clean Ru(0001) vs. AlN(0001) with 75% of the surface Al atoms terminated by NH₂ and 25% by NH₃, initial uptake of tricarbonyl(trimethylenemethane)ruthenium after the inhibitor 3-hexyne (100 Pa; a layer with a one-molecule gap in each cell wherever it stays), under 10 Pa of precursor; transition-state theory on optB88-vdW//r²SCAN+rVV10 (no better than guessing on published processes) (remark: r2SCAN+rVV10 missed its lab check on sticking probabilities; first steps on ideal surfaces, not a film's selectivity; this approach missed its lab check on selectivity; uptake on AlN may be too low; uptake on Ru(0001) is rough); log10[uptake rate on Ru(0001) / uptake rate on AlN] at 150 °C: 1.8; log10[uptake rate on Ru(0001) / uptake rate on AlN] at 250 °C: 1.1; log10[uptake rate on Ru(0001) / uptake rate on AlN] at 350 °C: 0.7